{"formula": "triclinic Co2As2O5", "sg": "#2", "xc": "r2SCAN+U", "3d-projected electron count per Co site in the occupied bands": 7.2, "centroid of the occupied Co 3d PDOS (E_VBM = 0) [eV]": -2.93, "4s-projected electron count per As site in the occupied bands": 1.3, "centroid of the occupied As 4s PDOS (E_VBM = 0) [eV]": -7.34, "4p-projected electron count per As site in the occupied bands": 1.7, "centroid of the occupied As 4p PDOS (E_VBM = 0) [eV]": -4.29}
{"formula": "monoclinic C13H17BrO3", "sg": "#4", "xc": "r2SCAN+rVV10", "4p-projected electron count per Br site in the occupied bands": 5.0, "centroid of the occupied Br 4p PDOS (E_VBM = 0) [eV]": -2.67}
{"formula": "triclinic MgGe4V2O12", "sg": "#1", "xc": "r2SCAN+U", "2p-projected electron count per O site in the occupied bands": 5.1, "centroid of the occupied O 2p PDOS (E_VBM = 0) [eV]": -4.30}
{"formula": "orthorhombic intermetallic Sr2CaAu", "sg": "#63", "xc": "r2SCAN meta-GGA", "5d-projected electron count per Au site in the occupied bands": 9.9, "EF-referenced center of mass of the occupied Au 5d partial DOS [eV]": -4.73}
{"formula": "triclinic C14H8Cl3N3O5Pb", "sg": "#2", "xc": "r2SCAN+rVV10", "3p-projected electron count per Cl site in the occupied bands": 5.0, "centroid of the occupied Cl 3p PDOS (E_VBM = 0) [eV]": -3.06}
{"formula": "orthorhombic niobium gallium germanide Nb12Ga3Ge", "sg": "#47", "xc": "r2SCAN meta-GGA", "4d-projected electron count per Nb site in the occupied bands": 4.3, "EF-referenced center of mass of the occupied Nb 4d partial DOS [eV]": -1.91, "4s-projected electron count per Ga site in the occupied bands": 1.0, "EF-referenced center of mass of the occupied Ga 4s partial DOS [eV]": -7.08, "4p-projected electron count per Ga site in the occupied bands": 2.3, "EF-referenced center of mass of the occupied Ga 4p partial DOS [eV]": -2.67}
{"formula": "K5AuPoO2", "sg": "P4/mmm", "xc": "r2SCAN+rVV10", "2p-projected electron count per O site in the occupied bands": 5.2, "centroid of the occupied O 2p PDOS (E_VBM = 0) [eV]": -1.82}
{"formula": "monoclinic lead hafnium oxide PbHf3O8", "sg": "#3", "xc": "r2SCAN meta-GGA", "2p-projected electron count per O site in the occupied bands": 4.9, "centroid of the occupied O 2p PDOS (E_VBM = 0) [eV]": -1.87}
{"formula": "monoclinic intermetallic YAu11In", "sg": "#12", "xc": "r2SCAN meta-GGA", "4d-projected electron count per Y site in the occupied bands": 1.9, "EF-referenced center of mass of the occupied Y 4d partial DOS [eV]": -3.26, "5d-projected electron count per Au site in the occupied bands": 9.7, "EF-referenced center of mass of the occupied Au 5d partial DOS [eV]": -4.52, "5s-projected electron count per In site in the occupied bands": 1.3, "EF-referenced center of mass of the occupied In 5s partial DOS [eV]": -6.93}
{"formula": "orthorhombic Y3IrPtAl2Sn2", "sg": "#38", "xc": "r2SCAN meta-GGA", "3p-projected electron count per Al site in the occupied bands": 2.2, "EF-referenced center of mass of the occupied Al 3p partial DOS [eV]": -3.33, "5s-projected electron count per Sn site in the occupied bands": 1.3, "EF-referenced center of mass of the occupied Sn 5s partial DOS [eV]": -7.75, "5p-projected electron count per Sn site in the occupied bands": 3.0, "EF-referenced center of mass of the occupied Sn 5p partial DOS [eV]": -2.45}
{"formula": "NdNi2Ge2", "sg": "I4/mmm", "xc": "r2SCAN meta-GGA", "4p-projected electron count per Ge site in the occupied bands": 3.0, "EF-referenced center of mass of the occupied Ge 4p partial DOS [eV]": -3.32}
{"formula": "C36H29N3O8", "sg": "P1", "xc": "r2SCAN+rVV10", "2p-projected electron count per N site in the occupied bands": 3.4, "centroid of the occupied N 2p PDOS (E_VBM = 0) [eV]": -4.46}
{"formula": "CaMn4Al8", "sg": "I4/mmm", "xc": "r2SCAN meta-GGA", "3d-projected electron count per Mn site in the occupied bands": 5.8, "EF-referenced center of mass of the occupied Mn 3d partial DOS [eV]": -2.47, "3p-projected electron count per Al site in the occupied bands": 2.4, "EF-referenced center of mass of the occupied Al 3p partial DOS [eV]": -3.49}
{"formula": "cubic francium lutetium silver bromide Fr2LuAgBr6", "sg": "#225", "xc": "r2SCAN+rVV10", "4d-projected electron count per Ag site in the occupied bands": 9.9, "centroid of the occupied Ag 4d PDOS (E_VBM = 0) [eV]": -1.89, "5d-projected electron count per Lu site in the occupied bands": 1.8, "4f-projected electron count per Lu site in the occupied bands": 14, "centroid of the occupied Lu 4f PDOS (E_VBM = 0) [eV]": -3.87, "4p-projected electron count per Br site in the occupied bands": 5.5}
{"formula": "triclinic Pb6B10O21", "sg": "#2", "xc": "r2SCAN meta-GGA", "6s-projected electron count per Pb site in the occupied bands": 1.8, "centroid of the occupied Pb 6s PDOS (E_VBM = 0) [eV]": -5.39, "6p-projected electron count per Pb site in the occupied bands": 0.9, "centroid of the occupied Pb 6p PDOS (E_VBM = 0) [eV]": -3.11, "2p-projected electron count per B site in the occupied bands": 1.1, "centroid of the occupied B 2p PDOS (E_VBM = 0) [eV]": -5.62}
{"formula": "triclinic lead bismuth fluoride Pb3Bi2F12", "sg": "#1", "xc": "r2SCAN meta-GGA", "6s-projected electron count per Pb site in the occupied bands": 1.9, "centroid of the occupied Pb 6s PDOS (E_VBM = 0) [eV]": -4.30, "6p-projected electron count per Pb site in the occupied bands": 0.7, "centroid of the occupied Pb 6p PDOS (E_VBM = 0) [eV]": -3.12, "6s-projected electron count per Bi site in the occupied bands": 1.8, "centroid of the occupied Bi 6s PDOS (E_VBM = 0) [eV]": -7.41}